{"compound": "VMnGa", "space_group": "I4mm", "method": "RPA@PBEsol", "remark": "doubtful: it includes the strain energy of another functional's geometry", "heat of formation [eV per atom]": -0.24}
{"compound": "Sr6AsP2At3", "space_group": "C2/m", "system": "+1% uniaxial strain along [100]", "method": "DFT (r2SCAN)", "maximum distance from P to its first-shell neighbors [Å]": 3.065, "mean ε_trans [%]": -0.248}
{"compound": "Ti6CoGa2", "space_group": "P-62m", "method": "r2SCAN+rVV10", "heat of formation [eV per atom]": -0.39}
{"compound": "CsKZn2Bi2", "space_group": "P-3m1", "method": "DFT (r2SCAN)", "heat of formation [eV per atom]": -0.39}
{"compound": "SnGe4S3Te2", "space_group": "I4mm", "method": "EV93", "calculated VBM–CBM gap [eV]": 0.23}
{"compound": "RhCo5Ni4", "space_group": "P3m1", "system": "-2.25% biaxial strain in the (0001) plane, other dimensions held", "method": "DFT (r2SCAN)", "density of states N(E) averaged over approximately E_F ± 0.2 eV [states/eV per atom]": 0.779, "near-E_F spin polarization [%]": -62.59, "highest spin moment of any atom [μ_B]": 1.935}
{"compound": "rock-salt rubidium fluoride", "system": "-1% uniaxial strain along [001]", "method": "WC", "remark": "doubtful", "hole effective mass (harmonic mean over directions) [m₀]": 2.587}
{"compound": "Co2PtPd8", "space_group": "C2/m", "system": "on the lattice of Co2PtNi8", "method": "optPBE-vdW", "calculated VBM–CBM gap [eV]": 0.00}
{"compound": "NbRuSi", "space_group": "P-62m", "system": "on the lattice of HfRuSi", "method": "SCAN", "density of states N(E) averaged over approximately E_F ± 0.2 eV [states/eV per atom]": 0.894}
{"compound": "Nb2CrMn3Ni6", "space_group": "C2/m", "method": "DFT-PBEsol", "remark": "doubtful", "density of states N(E) averaged over approximately E_F ± 0.4 eV [states/eV per atom]": 0.673, "near-E_F spin polarization [%]": -46.16, "highest spin moment of any atom [μ_B]": 2.436}
{"compound": "ScHSSe", "space_group": "Cmc2_1", "system": "+3% biaxial strain in the (010) plane", "method": "r2SCAN+D3(BJ)", "maximum distance from S to its first-shell neighbors [Å]": 2.627, "out-of-plane strain normal to (010) [%]": -2.587}
{"compound": "Ta2Nb4As3Sb3", "space_group": "Cm", "method": "DFT (r2SCAN)", "heat of formation [eV per atom]": -0.41}